Calculated properties

Crystal  Symmetry  Case  Method  Remark  Result
YTi3Al8  R3m  -  DFT (r2SCAN)  -  formation energy -0.40 eV per atom
EuAgTeF  P4/nmm  on the lattice of EuAgSeF  LDA+U  -  largest spin moment on one atom 6.745 μB
Al3ZnIn2  P4/mmm  -  DFT (r2SCAN)  -  volume 19.2 Å³ per atom
BeCdSe2  I-42d  -  HLE17  -  calculated band gap 2.63 eV
Mn3PdPt2Ni6  C2/m  -  AM05  -  net magnetic moment 1.20 μB per atom
YZrCu2Al2  P-6m2  -  DFT (r2SCAN)  without LO-TO splitting  highest zone-center phonon frequency 324 cm⁻¹
ordered In0.2Ga0.8N  R3m  -  DFT (r2SCAN)  -  formation energy -0.48 eV per atom
Ir6Ge2Si  P-6  -  DFT (PBEsol)  -  formation energy -0.07 eV per atom